* NaTh3PbAs3 (Pm-3m): r²SCAN theoretical density 8.17 g/cm³, decomposition energy (negative if stable) 288 meV per atom, cohesive energy of the solid 4.77 eV/atom, electronic density of states at the Fermi level N(EF) 0.28 per eV per atom
* LiAlSi (F-43m): r²SCAN theoretical density 1.99 g/cm³, decomposition energy (negative if stable) -115 meV per atom, cohesive energy of the solid 3.53 eV/atom
* GeOsS (P2/m): r²SCAN theoretical density 9.69 g/cm³, cohesive energy of the solid 5.05 eV/atom, electronic density of states at the Fermi level N(EF) 0.487 per eV per atom
* rock-salt SnSe (Fm-3m): r²SCAN theoretical density 6.03 g/cm³, decomposition energy (negative if stable) 45 meV per atom, cohesive energy of the solid 3.30 eV/atom, electronic density of states at the Fermi level N(EF) 0.01 per eV per atom; vs experiment: SnSe (Pnma): cohesive energy 619 kJ/mol (heats of formation); SnSe (orthorhombic, Pnma): density 6.18 g/cm³
* KNaSn₄ (F-43m): r²SCAN theoretical density 4.94 g/cm³, decomposition energy (negative if stable) 80 meV per atom, cohesive energy of the solid 2.64 eV/atom, electronic density of states at the Fermi level N(EF) 0.35 per eV per atom
* paraelectric hexagonal YGaO₃: r²SCAN theoretical density 5.55 g/cm³, decomposition energy (negative if stable) 56 meV per atom, cohesive energy of the solid 6.07 eV/atom
* AcGaO₃ (R3m): r2SCAN+rVV10 theoretical density 7.53 g/cm³, decomposition energy (negative if stable) 332 meV per atom, cohesive energy of the solid 5.80 eV/atom
* CaMgPd (P-62m): r²SCAN theoretical density 4.24 g/cm³, decomposition energy (negative if stable) 9 meV per atom, cohesive energy of the solid 3.22 eV/atom, electronic density of states at the Fermi level N(EF) 0.35 per eV per atom
* ThSe₂ (Amm2): rev-vdW-DF2 theoretical density 8.49 g/cm³, decomposition energy (negative if stable) 29 meV per atom; vs experiment: ThSe2 (PbCl2 type, Pnma): density 8.5 g/cm³ (X-ray density, X-ray diffraction)
* Pd₂TiTe₂ (P-3m1): PBEsol theoretical density 7.56 g/cm³, electronic density of states at the Fermi level N(EF) 0.44 per eV per atom
* LuNiSi₂P (Cmmm): r²SCAN theoretical density 6.95 g/cm³, decomposition energy (negative if stable) 191 meV per atom, cohesive energy of the solid 5.08 eV/atom, electronic density of states at the Fermi level N(EF) 0.17 per eV per atom
* Na₂AgP (Cmcm): r²SCAN theoretical density 3.57 g/cm³, decomposition energy (negative if stable) -66 meV per atom
* Zr6CoBi2 (P-62m): r²SCAN theoretical density 8.57 g/cm³, decomposition energy (negative if stable) -42 meV per atom, cohesive energy of the solid 5.22 eV/atom, electronic density of states at the Fermi level N(EF) 0.66 per eV per atom
* KReO₄ (C2/m): r²SCAN theoretical density 4.69 g/cm³, decomposition energy (negative if stable) 30 meV per atom, cohesive energy of the solid 5.32 eV/atom; vs experiment: KReO4 (tetragonal, I41/a): density 4.68 g/cm³
* PtI₂Br₂ (Cmmm): rev-vdW-DF2 theoretical density 6.75 g/cm³, decomposition energy (negative if stable) -14 meV per atom
* NaPbSCl (P4/mmm): r²SCAN theoretical density 4.85 g/cm³, decomposition energy (negative if stable) 91 meV per atom, cohesive energy of the solid 3.33 eV/atom